DFT results

formula & symmetry & case & theory & remark & ⁸⁹Y isotropic hyperfine coupling constant [MHz] & Y-89 axial HFCC b (A∥ = a_iso + 2b) [MHz] \\
\hline
cubic Y2O3 & Ia-3 & Sb on Y's site, charge -3, spin 1/2, on the Y site with 6 O at a mean 2.28 Å, about C2 symmetry, nucleus: Y with 6 O at 2.15 to 2.36 Å, 3.67 Å from the atom with the most spin, mean of 2 alike & HSE & this charge is never the stable one; the isotropic part lacks core polarization & -2.80 & -0.83 \\